{"compound": "amorphous phase of InGaZnO4 (270 K/ps quench)", "system": "O atom (neighbours Ga at 1.78 Å (which has 4 O), Zn at 1.94 Å (4 O), Zn at 2.00 Å (3 O); 2.73 Å from the defect) at an O vacancy holding one H (charge +1; as H on metal; the missing O was bonded to 1 In, 1 Ga and 2 Zn; nearest metals Zn at 1.6 Å, In at 2.2 Å, Zn at 2.6 Å, Ga at 3.1 Å and In at 3.4 Å)", "method": "HSE06 on r2SCAN geometries", "remark": "such values missed their lab check; a learned potential made the glass; includes a lasting rearrangement of the glass", "C_Q (e²qQ/h) of ¹⁷O [MHz]": 4.41, "EFG asymmetry parameter η": 0.67}